Task: estimate the scalar-relativistic r2SCAN result for an isolated pair of neutral Cu and Kr atoms (lowest electronic state found, spin-unrestricted).
Answer: expectation value of the total spin-squared operator S² at r = 1.2 Å 0.75, expectation value of the total spin-squared operator S² at r = 1.3 Å 0.75, expectation value of the total spin-squared operator S² at r = 1.4 Å 0.75, expectation value of the total spin-squared operator S² at r = 1.5 Å 0.75, expectation value of the total spin-squared operator S² at r = 1.6 Å 0.75 and expectation value of the total spin-squared operator S² at r = 1.8 Å 0.75

Task: estimate the r2SCAN+rVV10 result for a substrate-free film of 8 cation planes cut parallel to (100) from a halite-type MgO crystal (Fm-3m) (nothing adsorbed on either face) (remark: not checked against measurements).
Answer: mean bond length of surface oxygen with 5 cation neighbours 2.10 Å and mean net Bader charge of surface O coordinated to 5 metal atoms -1.68 e

Q: What does ωB97M-V//ωB97X-D3(BJ) give for electron attachment to an isolated RhH(OAc)2 molecule with dissociation into neutral RhH(OAc) and the OAc⁻ anion (remark: not checked against measurements)?
A: The thermochemical threshold E_th(0 K) is 0.89 eV.

Q: What does r2SCAN meta-GGA give for a Zn atom (bonded to 5 O; to 4 O without the defect; 2.59 Å from the defect) at interstitial H (charge -1; as a hydroxyl; nearest metals Zn at 2.5 Å, In at 2.5 Å, Zn at 2.6 Å, Zn at 2.6 Å and In at 2.7 Å) in amorphous In-Ga-Zn-O (In:Ga:Zn = 1:1:4) (remark: not checked against measurements; a learned potential made the glass; it may ionize in a larger cell; metals trap two of the electrons, and in HSE06 such forms are almost never as stable as charge +1; includes a lasting rearrangement of the glass; without the cell's charged background, about 0.2 eV higher per unit of positive charge; with the core hole its sign may differ)?
A: The initial-state Zn 1s core-level binding energy shift relative to the Zn average in the defect-free film is -0.16 eV and the initial-state contribution to the Zn 1s binding energy shift, referenced to the same atom with no defect present is -0.05 eV.